DFT results

At the LDA level, rhenium replacing manganese (Re$_{Mn}$) in WMn$_{4}$Al [F$\bar{4}$3m, #216] (1-in-16 replacement) (remark: doubtful) shows a total spin moment per cell of 0.015 Bohr magnetons. According to PBEsol, TiMnIrGe [F-43m] has an aggregate compressional wave velocity V$_{P}$ of 5.768 km/s, a transverse wave speed c$_{T}$ in a polycrystalline solid of 3.042 km/s and a Debye temperature (elastic) of 429.6 K. According to HSE06, a neutral tantalum vacancy defect (Vac$_{Ta}$) (site 2 of 7) in Ta$_{13}$Nb$_{3}$ [Amm2, #38] (32 atoms per supercell) (remark: doubtful) has a DOS near E$_{F}$ (about ±0.4 eV) of 0.965 states/eV per atom. According to OFR2, BaSn$_{5}$Te$_{6}$ [C2/m, #12] (remark: doubtful) has an average electron effective mass of 0.14 m0. According to PBEsol+DMFT, a neutral cobalt-on-palladium antisite defect (Co$_{Pd}$) in Sc$_{3}$Co$_{2}$Pd [P4/mmm, #123] (24 atoms per supercell) has a largest lasting magnetic moment of any d shell in the paramagnetic regime of 0.354 Bohr magnetons and a largest instantaneous d-shell magnetic moment of 1.457 Bohr magnetons. At the r²SCAN level, manganese replacing cadmium (Mn$_{Cd}$) (site 2 of 4) in Mg$_{2}$Cd$_{4}$S$_{5}$Se [Cm, #8] (1-in-12 replacement) shows a total spin moment per cell of 5 Bohr magnetons and a maximum site-projected spin moment of 4.394 Bohr magnetons. According to r²SCAN, cobalt replacing ruthenium (Co$_{Ru}$) in RuAgF$_{6}$ [P$\bar{3}$1c, #163] (1-in-6 replacement) has a total spin moment per cell of 17 Bohr magnetons and a maximum site-projected spin moment of 1.818 Bohr magnetons. At the PET-OMat-S (machine-learned potential) level, a Fe$_{2}$Co$_{2}$Al$_{7}$(100) slab [C2/m, #12] (8.9-Å-thick slab) shows an E$_{surf}$ of 2.12 J/m^2. According to rMS-RPBEl, nickel replacing platinum (Ni$_{Pt}$) (13-fold site) in Mg$_{5}$Pt$_{6}$Al [Immm, #71] (1-in-12 replacement) (remark: doubtful: it includes the strain energy of another functional's geometry) has a substitutional energy of 1.31 eV. At the HSE06 level, nitrogen replacing oxygen (N$_{O}$) (4-fold site) in Y$_{6}$UO$_{12}$ [R$\bar{3}$, #148] (1-in-24 replacement) (remark: doubtful) shows a theoretical largest eigenvalue gap in the neighborhood of the Fermi level of 2.563 eV. According to r²SCAN, a (001) film of Pd$_{6}$NiAl$_{2}$ (~12 Å thick ({110} of the parent tetragonal lattice), outermost Al replaced by In) has a theoretical energy gap of 0.00 eV. According to SevenNet-l3i5 (machine-learned potential), silver replacing titanium (Ag$_{Ti}$) in NiAs-type titanium(II) sulfide (1-in-18 replacement) has a substitutional energy of 3.15 eV. At the r2SCAN-L level, CaMgCu [P2$_{1}$/c, #14] (remark: doubtful: it includes the strain energy of another functional's geometry) shows a ΔH$_{f}$ of -0.13 eV atom⁻¹. According to MS1, a neutral N interstitial in Ta2PdC [R-3m] (28-atom cell, from the pure elements) (remark: doubtful: it includes the strain energy of another functional's geometry) has a formation energy E$_{f}$ of 0.19 eV. At the PBEsol level, a beta-TiCu$_{4}$(001) slab (12.8-Å-thick slab) shows a work function φ of 4.88 eV. According to PET-OMAD-S (machine-learned potential), Ge substituting for As (site 2 of 2) in In4P2AsSb [Cm] (1 in 6) has a substitutional energy of 0.94 eV.